Formula, Symmetry, Case, Functional, Remark, Result
"HfO2 in the tetragonal P42/nmc structure with Y replacing 6.25% of the cations, charge-balanced by vacancies on 1.56% of the O sites", -, "εxx = εyy = +1% referred to the polar phase's (001) plane, this phase's own lowest-energy orientation, one SQS realization, Hf30Y2O63", DFT-PBEsol, "the same calculation in r2SCAN+rVV10 missed its lab check; the tetragonal cell is distorted, and is tetragonal only on average", energy relative to the polar orthorhombic Pca2_1 film 31.2 meV per formula unit
"hydroxylated β-Ga2O3(010), with 5.8 terminal OH and 5.8 bridging OH per nm²", -, "reaction O-Sn(tBu)(NMe2)2* + H2O → O-Sn(tBu)(NMe2)(OH)* + HNMe2 (co-reactant's ligand exchange; following O-H* + Sn(tBu)(NMe2)3 → O-Sn(tBu)(NMe2)2* + HNMe2; the grafted Sn is bonded to one O and one OH of the surface), 1.37 nm² cell", RPBE//r2SCAN+rVV10, r2SCAN+rVV10 missed its lab check on barriers; a higher saddle may lie on the way; a lower path may exist; the barrier may be largely the molecule's release from another site, energy barrier measured from the adsorbed state 0.25 eV; apparent activation energy (TS relative to the separated reactants) 0.22 eV; barrier for the back reaction of the adsorbed products 0.48 eV
free-standing (001) slab of polar orthorhombic (Pca21) ZrO2 with 6 cation layers, -, "clean slab at -1.5% equibiaxial strain, polar axis along [001], surfaces named for the initial (as-cut) polarization direction", r2SCAN+rVV10, "this method missed its lab check; the film left that phase as it relaxed, and what it became depends on the search", interlayer relaxation between cation layers 1 and 2 relative to the bulk (numbered from the positive polar surface) 5.0 %; interlayer relaxation between cation layers 2 and 3 relative to the bulk (numbered from the positive polar surface) 4.6 %; interlayer relaxation between cation layers 3 and 4 relative to the bulk (numbered from the positive polar surface) 4.5 %; interlayer relaxation between cation layers 4 and 5 relative to the bulk (numbered from the positive polar surface) 4.6 %; interlayer relaxation between cation layers 5 and 6 relative to the bulk (numbered from the positive polar surface) 5.0 %
free-standing (010) slab of polar orthorhombic (Pca21) HfO2 with 6 cation layers, -, "clean slab at -3% equibiaxial strain, polar axis along [001]", LDA on r2SCAN+rVV10 geometries, not checked against measurements; it may have no barrier to the lower form; only metastable, "E_surf (mean of both faces, relative to the equally strained crystal) 2.34 J/m^2; relative energy (unstrained monoclinic P21/c bulk taken as zero) 691.2 meV per cation; abs(E_vac(top face) − E_vac(bottom face)) 0.00 eV"
amorphous indium gallium zinc oxide with an atomic ratio of In:Ga:Zn = 10:1:1, -, "In atom (with a share of the trapped electrons; neighbours O at 2.11, 2.12 and 2.14 Å; H at 2.25 Å; nearest metal In at 2.87 Å; 1.47 Å from the defect) at an O vacancy with one H 2.3 Å away (charge -1; as H on metal; the missing O was bonded to 3 In; the metals nearest to the vacant site are In at 1.5 Å, In at 1.9 Å, In at 2.3 Å, In at 3.1 Å and In at 3.5 Å)", LAK ΔSCF on r2SCAN geometries, "not checked against measurements; a learned potential made the glass; it may ionize in a larger cell; metals trap two of the electrons, and in HSE06 such forms are almost never as stable as charge +1; without the cell's charged background, about 0.2 eV higher per unit of positive charge", ΔEB(In 3d) with respect to the pristine-film In average -0.28 eV
MgO, Fm-3m, "Al on Mg's site next to Ti on Mg's site, charge 0, spin 3/2, about C2v symmetry, nucleus: O with 6 Mg at 2.09 to 2.11 Å, 3.63 Å from the atom with the most spin, mean of 4 alike", r2SCAN on HSE06 geometries, in a test radical the isotropic part was over 25% off the all-electron value, isotropic ¹⁷O HFCC -5.66 MHz; electron–nuclear dipolar coupling constant T for ¹⁷O (A∥ = A_iso + 2T) -0.32 MHz
HfSiO4, I41/amd, "vanadium (V, which isn't a vacancy) on Hf's site, charge -1, spin 1, about Cs symmetry, nucleus: Hf with 8 O at 2.10 to 2.29 Å, 3.52 Å from the atom with the most spin", r2SCAN on HSE06 geometries, -, Voronoi spin population of the atom 0.003 electrons
hydroxylated α-quartz SiO2(0001) (9.7 geminal silanols/nm²), -, "ordered monolayer of the aminosilane C10H12F5NSi (O-H* + R-SiMe2(NMe2) → O-SiMe2R* + HNMe2, R = pentafluorophenyl), 2-molecule cell, 1.95 molecules/nm²", optB88-vdW on rev-vdW-DF2 geometries, this kind of calculation missed its lab check; such changes were mostly too negative, "surface-dipole contribution to the work function change on coating (vacuum-level step, no band bending) -0.15 eV"
amorphous In-Ga-O with In:Ga = 1:2, -, "O atom (bonded to 2 In and 1 Ga; 3.75 Å from the defect) at an O vacancy (charge +2; the missing O was bonded to 1 In and 2 Ga; nearest metals Ga at 2.0 Å, Ga at 2.3 Å, In at 2.5 Å, Ga at 2.9 Å and Ga at 3.1 Å)", HSE06 on r2SCAN geometries, such values missed their lab check; a learned potential made the glass, ¹⁷O quadrupole coupling constant (C_Q) -4.54 MHz
isolated In adatom on Ir(111) at an A step (square microfacet), -, -, DFT-PBEsol, the same calculation in r2SCAN+rVV10 missed its lab check on barriers, "upper-terrace surface diffusion activation energy, hop mechanism 0.064 eV; activation energy for adatom hopping along the foot of the step 0.515 eV; energy barrier for an adatom at the upper step edge to hop down to the lower terrace 0.021 eV; excess energy of the hop-down transition state over the terrace-hop transition state -0.032 eV"
hydroxyl-covered α-Al2O3(0001) surface bearing 15.3 bridging OH groups nm⁻², -, "reaction O-H* + VOCl3 → O-VOCl2* + HCl (first ligand exchange), 1.37 nm² surface cell", HSE06-D3(BJ)//r2SCAN+rVV10, r2SCAN+rVV10 missed its lab check on barriers; a higher saddle may lie on the way; the saddle covers only a later part of the step, activation barrier from the start of the path 0.31 eV; apparent activation energy (TS relative to the separated reactants) -0.83 eV
perovskite BaTiO3 with 6 Y for Ba and 6 Al for Ti in 8 formula units, -, "one quasi-random cell, stress-free, space group Cc", DFT-PBEsol, not checked against measurements, "highest Γ-point optical phonon frequency (40-atom cell, without LO-TO splitting) 783 cm^-1"